DFT results

We ran PBEsol on CsBaSb (P4/nmm) and found that its bulk modulus is 16 GPa. When ordered Mg0.25Hg0.75S (P-4m2) is calculated with r2SCAN, the calculated smallest direct gap is 0.556 eV. When RbLiSnCl6 (P312) (at 3 GPa) is calculated with r²SCAN+D3(BJ), the lowest optical phonon at the zone centre (negative if imaginary) is 23.42 cm⁻¹, the mean electronic relative permittivity is 2.853, the long-wavelength refractive index (mean over directions) is 1.689 and the birefringence (extraordinary less ordinary index) is -0.052. We ran LDA on HfTe (P-6m2) and found that its volume is 22.2 Å³ per atom.